DFT results

Formula  System  Method  Remark  Result
α-cristobalite SiO2(101) surface with a single-silanol density of 4.9 nm⁻²  MoCl5 adsorbed, 1.63 nm² periodic slab model  r2SCAN+rVV10  includes a surface proton's move  adsorption-induced dipole moment per cell, positive if its positive end points away from the surface -0.43 e Å; ZPE correction to E_ads -0.02 eV; entropy of adsorption in the harmonic approximation at 250 °C and 1 bar -207 J/(mol K)
[Cd(NH2OH)2(H2O)5]²⁺ in aqueous solution  distorted pentagonal bipyramidal, singlet, ligand bound by 1 O on N and 1 amine N, protonated at O on N and amine N; ligand, in any protonation state: hydroxylamine  ωB97M-V/SMD//B3LYP-D4 with no outer waters  -  Wiberg bond order of the Cd–N(amine) bond 0.18; Wiberg bond order from Cd to the ligand's O on N 0.08; minimum cadmium–water Wiberg bond index 0.06; max. WBI(Cd–OH2) 0.11
perovskite-type SrTiO3 in which barium replaces 3 of the strontium atoms in 4 formula units  lowest in energy of the configurations tested, no applied stress, space group Pm  HSE06 on r2SCAN+rVV10 geometries  not checked against measurements; a lower form of the perovskite cell exists  computed Eg 3.7 eV
ligand-transfer intermediate in the gas-phase reaction NbI5 + AlH(CH3)2 → NbHI4 + Al(CH3)2I  singlet, both breaking and forming bonds present  PBE0-D3(BJ)//ωB97X-D3(BJ)  not checked against measurements  enthalpy relative to the separated reactants at 298 K -143.9 kJ/mol